Calculated properties

(11-20)-oriented Sc2In2S surface (#166), 3.5 Å thick layer by PBEsol -> γ_surf 0.96 J/m²
(110)-oriented AgCuSn surface (#216), 10.7 Å thick layer by PET-MAD-S 1.6 (machine-learned potential) -> γ_surf 0.92 J/m²
(110)-oriented TiNb surface (#221), 9.1 Å thick layer by r2SCAN -> γ_surf 1.95 J/m²
Y2RhPd (Fm-3m), (110) surface, 4.8 Å film by r2SCAN+SOC (remark: doubtful: it includes the strain energy of another functional's geometry) -> γ_surf 1.10 J/m²